Calculated properties

With r2SCAN+rVV10, we obtain for C5H3ClCuNS(100) (P21/c, No. 14) (terminated by Cl over H) a cleavage energy of 16.4 meV/Å² and a tensile surface stress averaged over directions of 0.0 N/m.